DFT results

At the PBEsol on HSE06 geometries level, a pair made of strontium substituting for zirconium and silicon substituting for zirconium (SrZr–SiZr) in monoclinic ZrO₂ (charge -1, spin 1/2, about C1 symmetry, nucleus: Zr with 7 O at 2.03 to 2.24 Å, 2.21 Å from the atom with the most spin) (remark: this charge is never the stable one; the isotropic part lacks core polarization) shows an axial ⁹¹Zr hyperfine coupling b (A∥ = a + 2b) of 0.35 MHz.
According to HSE, a pair made of yttrium substituting for hafnium and strontium substituting for hafnium (YHf–SrHf) in HfZrO₄ in No. 7 (polar orthorhombic phase, Hf and Zr in alternate (001) planes, charge 0, spin 1/2, about C1 symmetry, nucleus: Zr with 7 O at 2.08 to 2.30 Å, 2.11 Å from the atom with the most spin) (remark: a lower, rearranged state exists; the isotropic part lacks core polarization) has an axial ⁹¹Zr hyperfine coupling b (A∥ = a + 2b) of 0.42 MHz.